Simulation summary

crystal	method	remark	result
Si0.6875Ge0.3125/Si0.40625Ge0.59375 on Si(001)	HSE06 + spin-orbit coupling	-	conduction band offset (Si0.40625Ge0.59375 relative to Si0.6875Ge0.3125) 0.110 eV; valence band offset (Si0.6875Ge0.3125 relative to Si0.40625Ge0.59375) -0.293 eV; computed energy gap of Si0.6875Ge0.3125 0.896 eV; computed energy gap of Si0.40625Ge0.59375 0.713 eV
interface of ZnTe with CdS0.4375Se0.1875Te0.375 (substrate: ZnTe(001))	HSE06 + spin-orbit coupling	-	conduction band offset (CdS0.4375Se0.1875Te0.375 relative to ZnTe) -1.170 eV; valence band offset (ZnTe relative to CdS0.4375Se0.1875Te0.375) 0.407 eV; computed energy gap of ZnTe 1.989 eV; computed energy gap of CdS0.4375Se0.1875Te0.375 1.226 eV
interface of InAs0.8125P0.1875 with In0.875Ga0.125As (substrate: GaSb(001))	HSE06 + spin-orbit coupling	-	conduction band offset (In0.875Ga0.125As relative to InAs0.8125P0.1875) -0.094 eV; valence band offset (InAs0.8125P0.1875 relative to In0.875Ga0.125As) -0.081 eV; computed energy gap of InAs0.8125P0.1875 0.393 eV; computed energy gap of In0.875Ga0.125As 0.218 eV
Si0.5Ge0.4375Sn0.0625/Si0.21875Ge0.78125 on Si0.25Ge0.75(001)	HSE06 + spin-orbit coupling	-	conduction band offset (Si0.21875Ge0.78125 relative to Si0.5Ge0.4375Sn0.0625) 0.204 eV; valence band offset (Si0.5Ge0.4375Sn0.0625 relative to Si0.21875Ge0.78125) -0.161 eV; computed energy gap of Si0.5Ge0.4375Sn0.0625 0.896 eV; computed energy gap of Si0.21875Ge0.78125 0.938 eV
Al0.1875Ga0.8125As0.0625Sb0.9375/In0.8125Al0.1875As0.75Sb0.25 on In0.9375Ga0.0625As(001)	HSE06 + spin-orbit coupling	-	conduction band offset (In0.8125Al0.1875As0.75Sb0.25 relative to Al0.1875Ga0.8125As0.0625Sb0.9375) -0.713 eV; valence band offset (Al0.1875Ga0.8125As0.0625Sb0.9375 relative to In0.8125Al0.1875As0.75Sb0.25) 0.358 eV; computed energy gap of Al0.1875Ga0.8125As0.0625Sb0.9375 0.796 eV; computed energy gap of In0.8125Al0.1875As0.75Sb0.25 0.441 eV
interface of In0.125Ga0.875As0.6875P0.3125 with Ge (substrate: Ge(110))	HSE06 + spin-orbit coupling	this method failed a lab check: barrier for electrons	conduction band offset (Ge relative to In0.125Ga0.875As0.6875P0.3125) -0.039 eV
interface of CdSe0.1875Te0.8125 with Cd0.875Mg0.125Se0.1875Te0.8125 (substrate: CdTe(001))	HSE06 + spin-orbit coupling	-	conduction band offset (Cd0.875Mg0.125Se0.1875Te0.8125 relative to CdSe0.1875Te0.8125) 0.109 eV; valence band offset (CdSe0.1875Te0.8125 relative to Cd0.875Mg0.125Se0.1875Te0.8125) 0.068 eV; computed energy gap of CdSe0.1875Te0.8125 1.128 eV; computed energy gap of Cd0.875Mg0.125Se0.1875Te0.8125 1.305 eV
KNbO3/LaAl0.25In0.75O3 on Ba0.5Pb0.5TiO3(001)	a dielectric-dependent hybrid + spin-orbit coupling	this method failed a lab check: barrier for electrons	conduction band offset (LaAl0.25In0.75O3 relative to KNbO3) 2.631 eV
In0.8125Al0.1875As0.625P0.375/In0.625Al0.375As on InP(001)	HSE06 + spin-orbit coupling	-	conduction band offset (In0.625Al0.375As relative to In0.8125Al0.1875As0.625P0.375) 0.081 eV; valence band offset (In0.8125Al0.1875As0.625P0.375 relative to In0.625Al0.375As) -0.041 eV; computed energy gap of In0.8125Al0.1875As0.625P0.375 1.108 eV; computed energy gap of In0.625Al0.375As 1.149 eV
BaSnO3/LaYO3 on BaSnO3(001)	a dielectric-dependent hybrid + spin-orbit coupling	this method failed a lab check: barrier for electrons	conduction band offset (LaYO3 relative to BaSnO3) 4.377 eV
interface of In0.375Ga0.625As with InAs0.625P0.375 (substrate: InP(001))	HSE06 + spin-orbit coupling	-	conduction band offset (InAs0.625P0.375 relative to In0.375Ga0.625As) 0.003 eV; valence band offset (In0.375Ga0.625As relative to InAs0.625P0.375) 0.093 eV; computed energy gap of In0.375Ga0.625As 0.602 eV; computed energy gap of InAs0.625P0.375 0.697 eV
BaSn0.75Ti0.25O3/Ba0.5Pb0.5SnO3 on KTa0.75Nb0.25O3(001)	a dielectric-dependent hybrid + spin-orbit coupling	this method failed a lab check: barrier for electrons	conduction band offset (Ba0.5Pb0.5SnO3 relative to BaSn0.75Ti0.25O3) -0.957 eV
interface of InAs with Al0.4375Ga0.5625Sb (substrate: InAs(001))	HSE06 + spin-orbit coupling	-	conduction band offset (Al0.4375Ga0.5625Sb relative to InAs) 1.251 eV; valence band offset (InAs relative to Al0.4375Ga0.5625Sb) -0.437 eV; computed energy gap of InAs 0.300 eV; computed energy gap of Al0.4375Ga0.5625Sb 1.113 eV
interface of SrHfO3 with La0.5Bi0.5InO3 (substrate: La0.5Bi0.5InO3(001))	a dielectric-dependent hybrid + spin-orbit coupling	this method failed a lab check: barrier for electrons	conduction band offset (La0.5Bi0.5InO3 relative to SrHfO3) -1.469 eV
interface of GaP with AlAs0.4375P0.5625 (substrate: GaP(001))	HSE06 + spin-orbit coupling	-	conduction band offset (AlAs0.4375P0.5625 relative to GaP) -0.581 eV; valence band offset (GaP relative to AlAs0.4375P0.5625) 0.235 eV; computed energy gap of GaP 2.218 eV; computed energy gap of AlAs0.4375P0.5625 1.872 eV
interface of β-Ga2O3 with β-Al0.5In0.5GaO3 (substrate: β-Al0.5In0.5GaO3(010))	a dielectric-dependent hybrid + spin-orbit coupling	-	conduction band offset (β-Al0.5In0.5GaO3 relative to β-Ga2O3) 0.020 eV; computed energy gap of β-Ga2O3 4.796 eV; computed energy gap of β-Al0.5In0.5GaO3 4.685 eV
interface of InP with InP0.8125Sb0.1875 (substrate: InP(001))	HSE06 + spin-orbit coupling	-	conduction band offset (InP0.8125Sb0.1875 relative to InP) -0.064 eV; valence band offset (InP relative to InP0.8125Sb0.1875) -0.508 eV; computed energy gap of InP 1.384 eV; computed energy gap of InP0.8125Sb0.1875 0.813 eV
interface of In0.5Al0.5As0.5Sb0.5 with GaSb (substrate: GaSb(110))	HSE06 + spin-orbit coupling	-	conduction band offset (GaSb relative to In0.5Al0.5As0.5Sb0.5) 0.079 eV; valence band offset (In0.5Al0.5As0.5Sb0.5 relative to GaSb) -0.510 eV; computed energy gap of In0.5Al0.5As0.5Sb0.5 1.025 eV; computed energy gap of GaSb 0.593 eV
interface of AlAs0.5P0.5 with Al0.125Ga0.875P (substrate: AlP(001))	HSE06 + spin-orbit coupling	-	conduction band offset (Al0.125Ga0.875P relative to AlAs0.5P0.5) 0.440 eV; valence band offset (AlAs0.5P0.5 relative to Al0.125Ga0.875P) -0.158 eV; computed energy gap of AlAs0.5P0.5 1.900 eV; computed energy gap of Al0.125Ga0.875P 2.181 eV
GaP/Al0.75Ga0.25As0.5625P0.4375 on GaP(110)	HSE06 + spin-orbit coupling	-	conduction band offset (Al0.75Ga0.25As0.5625P0.4375 relative to GaP) -0.521 eV; valence band offset (GaP relative to Al0.75Ga0.25As0.5625P0.4375) -0.048 eV; computed energy gap of GaP 2.218 eV; computed energy gap of Al0.75Ga0.25As0.5625P0.4375 1.649 eV
interface of KNbO3 with KTaO3 (substrate: KTaO3(001))	a dielectric-dependent hybrid + spin-orbit coupling	this method failed a lab check: barrier for electrons	conduction band offset (KTaO3 relative to KNbO3) 0.663 eV
interface of In0.25Ga0.75As with InAs0.375P0.625 (substrate: GaAs0.5625Sb0.4375(001))	HSE06 + spin-orbit coupling	-	conduction band offset (InAs0.375P0.625 relative to In0.25Ga0.75As) 0.043 eV; valence band offset (In0.25Ga0.75As relative to InAs0.375P0.625) 0.230 eV; computed energy gap of In0.25Ga0.75As 0.689 eV; computed energy gap of InAs0.375P0.625 0.962 eV
interface of KNb0.75Sb0.25O3 with PbHfO3 (substrate: BaTiO3(001))	a dielectric-dependent hybrid + spin-orbit coupling	this method failed a lab check: barrier for electrons	conduction band offset (PbHfO3 relative to KNb0.75Sb0.25O3) 0.822 eV
interface of GaAs0.1875Sb0.8125 with InAs0.9375Sb0.0625 (substrate: InAs(001))	HSE06 + spin-orbit coupling	-	conduction band offset (InAs0.9375Sb0.0625 relative to GaAs0.1875Sb0.8125) -0.648 eV; valence band offset (GaAs0.1875Sb0.8125 relative to InAs0.9375Sb0.0625) 0.438 eV; computed energy gap of GaAs0.1875Sb0.8125 0.422 eV; computed energy gap of InAs0.9375Sb0.0625 0.212 eV